DFT results

Calculations on tetragonal HfTiSn (space group I4mm) with WC yield a density of states within about 0.2 eV of the Fermi level of 0.809 states/eV per atom and a mean Fermi velocity of 2.270 10⁵ m/s.